First-principles data

At the r2SCAN meta-GGA level, the (110) surface of Fe2Al (I41/amd) (5.0 Å film) shows a near-Fermi-level density of states (DOS, window half-width ≈ 0.2 eV) of 0.519 states/eV per atom, a spin polarisation in the vicinity of the Fermi level of -42.21 % and a largest atomic spin magnetic moment of 2.962 Bohr magnetons.
According to HSE06 hybrid DFT, the (110) surface of CaLaCuGa (F-43m) (12.8 Å film) has a near-Fermi-level density of states (DOS, window half-width ≈ 0.2 eV) of 0.571 states/eV per atom.
According to HISS+SOC, tetragonal Y2Sb (#129) has a near-Fermi-level density of states (DOS, window half-width ≈ 0.2 eV) of 0.643 states/eV per atom.
At the HSE06 hybrid DFT level, a (100)-oriented tetragonal Y4N3 surface (#139) (4.9-Å-thick slab) shows a near-Fermi-level density of states (DOS, window half-width ≈ 0.2 eV) of 0.594 states/eV per atom.
At the r2SCAN+rVV10 level, the (10-10) surface of Sc3GaO (P63/mmc) (15.8 Å film) shows a near-Fermi-level density of states (DOS, window half-width ≈ 0.2 eV) of 0.951 states/eV per atom.
According to r2SCAN meta-GGA, a (100)-oriented orthorhombic Pt5Ag surface (#65) (7.9-Å-thick slab) has a near-Fermi-level density of states (DOS, window half-width ≈ 0.2 eV) of 1.255 states/eV per atom.
At the GGA-PBEsol level, a (100)-oriented orthorhombic CaPdNiAl5 surface (#44) (9.8-Å-thick slab) shows a near-Fermi-level density of states (DOS, window half-width ≈ 0.2 eV) of 0.510 states/eV per atom.
According to HLE17, SrPdGa2 (R-3m) has a near-Fermi-level density of states (DOS, window half-width ≈ 0.2 eV) of 0.812 states/eV per atom and a Fermi-surface average of vF of 4.468 10⁵ m/s.